Calculated properties

DFT (r2SCAN) predicts that monoclinic AgInTeSe [P21, No. 4] has a formation energy from the elements of -0.41 eV/atom.
PET-MAD-S 1.6 (machine-learned potential) predicts that trigonal Al2B2P3As [P3m1, No. 156] has a formation energy from the elements of -0.24 eV/atom.
r2SCAN-L gives a 2D sheet of hexagonal SnZnSe2 [P63mc, No. 186] (1L nanosheet) (remark: doubtful: it includes the strain energy of another functional's geometry) a formation energy from the elements of -0.47 eV/atom.
DFT (PBEsol) gives tetragonal CaScSb [I4/mmm, No. 139] a formation energy from the elements of -0.86 eV/atom.
r2SCAN+SOC predicts that monoclinic Pd2Au6Al [C2/m, No. 12] (remark: doubtful: it includes the strain energy of another functional's geometry) has a formation energy from the elements of -0.24 eV/atom.
DFT (r2SCAN) gives monoclinic Mg4Zr2AgAu3Ga4 [Pm, No. 6] a formation energy from the elements of -0.45 eV/atom.
DFT (PBEsol) predicts that monoclinic YScO4 [Cm, No. 8] has a formation energy from the elements of -3.00 eV/atom.
SG4 predicts that orthorhombic Ba2TaAs3 [Cmcm, No. 63] (remark: doubtful: it includes the strain energy of another functional's geometry) has a formation energy from the elements of -0.90 eV/atom.
r2SCAN+SOC gives monoclinic Pt4CuGa [C2/m, No. 12] a formation energy from the elements of -0.32 eV/atom.
DFT (r2SCAN) predicts that rhombohedral Pt3Cu [R-3m, No. 166] has a formation energy from the elements of -0.09 eV/atom.
vdW-DF-cx predicts that trigonal Pb6STe5 [P-3m1, No. 164] (remark: doubtful: it includes the strain energy of another functional's geometry) has a formation energy from the elements of -0.42 eV/atom.
hybrid DFT (HSE06) gives HfTi4MoN6 [C2/m] (remark: doubtful: it includes the strain energy of another functional's geometry) a formation energy from the elements of -1.54 eV/atom.
DFT (r2SCAN) predicts that monoclinic Ba4AgAuO4F2 [C2/m, No. 12] has a formation energy from the elements of -2.50 eV/atom.
hybrid DFT (HSE06) gives orthorhombic lanthanum gallate [Pnma, No. 62] a formation energy from the elements of -2.85 eV/atom.
PET-OMat-S (machine-learned potential) predicts that hexagonal ZrW2 [P63/mmc, No. 194] has a formation energy from the elements of -0.12 eV/atom.
SevenNet-l3i5+D3(BJ) (machine-learned potential) gives SrCaMg4O6 [C2] a formation energy from the elements of -2.73 eV/atom.
DFT (r2SCAN) gives orthorhombic scandium(III) telluride [Fddd, No. 70] a formation energy from the elements of -1.46 eV/atom.
AM05 gives monoclinic Li2Al2SeTe3 [C2, No. 5] a formation energy from the elements of -0.74 eV/atom.
DFT (r2SCAN) gives tetragonal BaAg2SiSe4 [I-42m, No. 121] a formation energy from the elements of -0.93 eV/atom.
PET-MAD-S 1.6 (machine-learned potential) predicts that cubic SnPtGe [F-43m, No. 216] has a formation energy from the elements of -0.35 eV/atom.
hybrid DFT (HSE06) gives Ti4GaGeN2 [P-6m2] (remark: doubtful: it includes the strain energy of another functional's geometry) a formation energy from the elements of -1.29 eV/atom.
hybrid DFT (HSE06) predicts that hexagonal Sc2AsSe [P63/mmc, No. 194] has a formation energy from the elements of -1.75 eV/atom.
DFT (r2SCAN) predicts that BaSrMgSi2O7 [P21] has a formation energy from the elements of -3.27 eV/atom.
DFT (r2SCAN) predicts that tetragonal NdScGe [I4/mmm, No. 139] has a formation energy from the elements of -0.84 eV/atom.
hybrid DFT (HSE06) predicts that orthorhombic Rb4I3BrF4 [Amm2, No. 38] has a formation energy from the elements of -1.87 eV/atom.
vdW-DF2 predicts that monoclinic lanthanum chromate(V) [P21/c, No. 14] (remark: doubtful: it includes the strain energy of another functional's geometry) has a formation energy from the elements of -2.99 eV/atom.
PET-OMAD-S (machine-learned potential) gives VMo3N4 [P-6m2] a formation energy from the elements of -0.77 eV/atom.
DFT (PBEsol) predicts that La5NO2SeS3 [Cm] has a formation energy from the elements of -2.54 eV/atom.
MACE-MPA-0 (machine-learned potential) predicts that Zr8N2O [C2/m] has a formation energy from the elements of -1.15 eV/atom.
optB88-vdW gives monoclinic CaScCuSe3 [P21/m, No. 11] (remark: doubtful: it includes the strain energy of another functional's geometry) a formation energy from the elements of -1.56 eV/atom.
DFT (r2SCAN) predicts that ScSe [P63/mmc] (remark: doubtful: it includes the strain energy of another functional's geometry) has a formation energy from the elements of -1.81 eV/atom.
PET-OMat-S (machine-learned potential) predicts that triclinic La4BiSb2Te [P-1, No. 2] has a formation energy from the elements of -1.32 eV/atom.